First-principles data

Ti3VC2N2 (010) (Cm), slab thickness = 5.9 Å by r²SCAN+D3(BJ)-ATM (remark: doubtful: it includes the strain energy of another functional's geometry) => surface energy 3.46 J/m²
Co4Pt2Cu (11-20) (R-3m), slab thickness = 5.2 Å by DFT (PBEsol) => work function 4.76 eV
Sc6Si2C (Fm-3m) by DFT (r2SCAN) => density of states within about 0.4 eV of the Fermi level 0.887 states/eV per atom
Cs2Al2P2S (C2/m) by r²SCAN+rVV10+SOC => hole mass (harmonic mean over directions) 0.659 m_e
W2SnS5Te (Cm) by DFT (r2SCAN) => calculated smallest direct gap 0.807 eV
ilmenite-type ZnSnO3, yttrium-on-tin substitution, site fraction 1/8 by DFT (PBEsol) => net spin moment of the cell 1 μB, largest spin moment on one atom 0.087 μB
chalcopyrite ZnGeP2, cobalt-on-zinc substitution, site fraction 1/8 by PBEsol+DMFT => largest lasting moment of a d shell in the paramagnet 2.557 μB, largest instantaneous moment of a d shell 2.678 μB
H4MnAs3NS6 (R3), O substituting for N, 1 in 4 by optPBE-vdW => net spin moment of the cell 19 μB, largest spin moment on one atom 4.182 μB
Na3MoO3F3 (R3), neutral helium at an interstitial site, 30-atom supercell, referenced to the pure elements by r²SCAN+rVV10 => defect formation energy 0.35 eV
LaTa2N4 (Cmcm), hafnium-on-lanthanum substitution, site fraction 1/6 by hybrid DFT (HSE06) => substitution energy 0.68 eV
chalcopyrite CuGaS2, ruthenium-on-copper substitution, site fraction 1/10 by DFT (PBEsol) => net spin moment of the cell 3 μB, largest spin moment on one atom 1.500 μB
Sc3AsSe2 (C2/m) by hybrid DFT (HSE06) => bulk modulus 88 GPa
BaPtGa (P4/nmm) by SevenNet-l3i5 (machine-learned potential) => bulk modulus 57 GPa
AuCuSnBi (P3m1), (11-20) surface, 4.4 Å film by DFT (PBEsol) => surface energy 0.63 J/m²
MgZrO3 (R-3), lithium-on-magnesium substitution, site fraction 1/8 by DFT (r2SCAN) => net spin moment of the cell 1 μB, largest spin moment on one atom 0.122 μB
B-V2O5, platinum-on-vanadium substitution, site fraction 1/8 by N12 => net spin moment of the cell 0.997 μB, largest spin moment on one atom 0.513 μB